[r2SCAN meta-GGA] Y2Pd6B in P4/mmm: DOS near EF (about ±0.4 eV) = 0.349 states/eV per atom